Calculated properties

r2SCAN+D3(BJ) run on S2Si (space group #137), two-dimensional crystal, 1 monolayer finished: electron affinity χ = 3.75 eV